compound & space group & case & functional & remark & result \\
\hline
Ta7W & Cmmm & +1% uniaxial strain along [100] & OFR2 & - & density of states N(E) averaged over approximately E$_{F}$ ± 0.2 eV 1.224 states/eV per atom \\
Pt$_{5}$S & C2/m & - & optB86b-vdW & - & density of states N(E) averaged over approximately E$_{F}$ ± 0.2 eV 0.832 states/eV per atom \\
C11b PdZr$_{2}$ & - & - & DFT-r2SCAN & doubtful & density of states N(E) averaged over approximately E$_{F}$ ± 0.2 eV 0.641 states/eV per atom; Fermi velocity averaged over the Fermi surface 4.534 10⁵ m/s \\
rock-salt indium(III) nitride & Fm$\bar{3}$m & ε$_{biax}$ = -0.8% in the (001) plane & WC & - & density of states N(E) averaged over approximately E$_{F}$ ± 0.2 eV 0.033 states/eV per atom; E$_{strain}$ 1.566 meV/atom; mean in-plane stress σ$_{∥}$ (positive = tensile) -2.621 GPa \\
TaNbIr6 & P-6m2 & +4.5% biaxial strain in the (0001) plane, other dimensions held & TM & - & density of states N(E) averaged over approximately E$_{F}$ ± 0.2 eV 0.430 states/eV per atom; E$_{strain}$ 135.2 meV/atom; mean in-plane stress σ$_{∥}$ (positive = tensile) 29.02 GPa \\
CuNi$_{2}$Te$_{6}$ & C2/m & - & r2SCAN+D3(BJ) & - & density of states N(E) averaged over approximately E$_{F}$ ± 0.2 eV 0.549 states/eV per atom \\
Cu$_{6}$CoNb$_{2}$Ti & P4mm & - & DFT-PBEsol & - & density of states N(E) averaged over approximately E$_{F}$ ± 0.2 eV 0.783 states/eV per atom \\
V$_{4}$N & Pm$\bar{3}$m & ε$_{biax}$ = +1% in the (110) plane & r2SCAN+rVV10 & - & density of states N(E) averaged over approximately E$_{F}$ ± 0.2 eV 1.047 states/eV per atom; E$_{strain}$ -1.991 meV/atom; mean in-plane stress σ$_{∥}$ (positive = tensile) -2.091 GPa \\
Mo$_{4}$W$_{5}$Ta & P4/mmm & ε$_{biax}$ = +1.5% in the (001) plane & DFT-PBEsol & doubtful & density of states N(E) averaged over approximately E$_{F}$ ± 0.2 eV 0.556 states/eV per atom \\
ZnCuO$_{2}$ & Pmmn & - & DFT (LDA) & - & density of states N(E) averaged over approximately E$_{F}$ ± 0.2 eV 0.703 states/eV per atom \\
Hf2CoMg & F-43m & - & BEEF-vdW & - & density of states N(E) averaged over approximately E$_{F}$ ± 0.2 eV 0.935 states/eV per atom; Fermi velocity averaged over the Fermi surface 1.741 10⁵ m/s; DOS spin polarization near E$_{F}$ 48.55 %; C11 80.84 GPa; C12 98.73 GPa; C44 0.12 GPa \\
UPt2Sn & P63/mmc & - & DFT (LDA) & - & density of states N(E) averaged over approximately E$_{F}$ ± 0.2 eV 1.570 states/eV per atom; DOS spin polarization near E$_{F}$ 37.67 %; largest local magnetic moment (spin contribution) 0.936 Bohr magnetons \\
SnCu$_{2}$Zr & P6$_{3}$/mmc & (0001)-plane biaxial strain: -3.6%, cell clamped out of plane & DFT-PBEsol & - & density of states N(E) averaged over approximately E$_{F}$ ± 0.2 eV 0.205 states/eV per atom; E$_{strain}$ 51.92 meV/atom; mean in-plane stress σ$_{∥}$ (positive = tensile) -15.04 GPa \\
Hg$_{5}$Cu$_{4}$Mn & P4/mmm & (001)-plane biaxial strain: +2.4%, cell clamped out of plane & vdW-DF2 & - & density of states N(E) averaged over approximately E$_{F}$ ± 0.2 eV 0.377 states/eV per atom; DOS spin polarization near E$_{F}$ -24.57 %; largest local magnetic moment (spin contribution) 3.976 Bohr magnetons \\
Ti2MoPd & P4/mmm & - & DFT-PBEsol & - & density of states N(E) averaged over approximately E$_{F}$ ± 0.2 eV 0.683 states/eV per atom; Fermi velocity averaged over the Fermi surface 3.249 10⁵ m/s; G$_{VRH}$ 52.23 GPa; modulus of elasticity (Hill average) 142.8 GPa; C13 119.2 GPa; C33 284.9 GPa \\
InRu$_{4}$Nb$_{3}$ & R$\bar{3}$m & ε$_{biax}$ = -1.5% in the (0001) plane & HSE12s & - & density of states N(E) averaged over approximately E$_{F}$ ± 0.2 eV 0.582 states/eV per atom; E$_{strain}$ 9.591 meV/atom; mean in-plane stress σ$_{∥}$ (positive = tensile) -6.776 GPa \\
SnSc$_{5}$S$_{4}$ & I4/m & same cell size and shape as Sc$_{5}$SnSe$_{4}$ & WC & - & density of states N(E) averaged over approximately E$_{F}$ ± 0.2 eV 0.545 states/eV per atom \\
Nb$_{9}$Ti & P4/mmm & - & MS-B86bl & - & density of states N(E) averaged over approximately E$_{F}$ ± 0.2 eV 1.631 states/eV per atom \\
NiMo$_{3}$Zr$_{2}$ & R$\bar{3}$m & - & DFT-HSE06 & - & density of states N(E) averaged over approximately E$_{F}$ ± 0.2 eV 0.750 states/eV per atom \\
Zn3SnO & Pm-3m & - & OFR2 & - & density of states N(E) averaged over approximately E$_{F}$ ± 0.2 eV 0.395 states/eV per atom \\
BiSn$_{3}$Ag$_{4}$Ba$_{2}$ & P$\bar{4}$m2 & - & vdW-DF-cx & - & density of states N(E) averaged over approximately E$_{F}$ ± 0.2 eV 0.452 states/eV per atom \\
SnErO & P4/nmm & - & DFT-HSE06 & - & density of states N(E) averaged over approximately E$_{F}$ ± 0.2 eV 0.170 states/eV per atom; DOS spin polarization near E$_{F}$ -1.09 %; largest local magnetic moment (spin contribution) 2.972 Bohr magnetons \\
Cu$_{5}$NiCoRu$_{3}$ & P4mm & pressurized to 8 GPa & DFT-PBEsol & - & density of states N(E) averaged over approximately E$_{F}$ ± 0.2 eV 1.242 states/eV per atom; DOS spin polarization near E$_{F}$ -15.26 %; largest local magnetic moment (spin contribution) 1.681 Bohr magnetons \\
PdIrBa$_{2}$O$_{6}$ & Fm$\bar{3}$m & same cell size and shape as Ba$_{2}$IrNiO$_{6}$ & mBEEF & - & density of states N(E) averaged over approximately E$_{F}$ ± 0.2 eV 1.284 states/eV per atom \\
Sn$_{2}$FeTi$_{5}$O & Cm & - & DFT-r2SCAN & - & density of states N(E) averaged over approximately E$_{F}$ ± 0.2 eV 0.656 states/eV per atom; DOS spin polarization near E$_{F}$ -19.04 %; largest local magnetic moment (spin contribution) 2.814 Bohr magnetons \\
Cu$_{4}$ZrHf$_{3}$ & P4/mmm & - & WC & - & density of states N(E) averaged over approximately E$_{F}$ ± 0.2 eV 1.284 states/eV per atom; DOS spin polarization near E$_{F}$ 4.30 % \\
In$_{3}$Ru$_{7}$ & C2/m & - & DFT-HSE06 & - & density of states N(E) averaged over approximately E$_{F}$ ± 0.2 eV 0.500 states/eV per atom \\
ScPt5As & P4/mmm & - & DFT-HSE06 & - & density of states N(E) averaged over approximately E$_{F}$ ± 0.2 eV 0.119 states/eV per atom \\
CdMoIr2 & P4/mmm & - & optB88-vdW & - & density of states N(E) averaged over approximately E$_{F}$ ± 0.2 eV 0.565 states/eV per atom; Fermi velocity averaged over the Fermi surface 5.925 10⁵ m/s \\
In$_{4}$Pt$_{3}$Pd & Im$\bar{3}$m & +0.75% strain applied along the [110] axis & DFT-r2SCAN & - & density of states N(E) averaged over approximately E$_{F}$ ± 0.2 eV 0.308 states/eV per atom; E$_{strain}$ 0.183 meV/atom; stress along the uniaxial loading direction (positive for tension) 0.385 GPa \\
InPd & C2/m & - & SCAN+rVV10 & - & density of states N(E) averaged over approximately E$_{F}$ ± 0.2 eV 0.345 states/eV per atom; total energy with respect to the CsCl structure type -6.11 meV/atom \\
La3YBiSb3 & Amm2 & - & HSEsol & - & density of states N(E) averaged over approximately E$_{F}$ ± 0.2 eV 0.079 states/eV per atom \\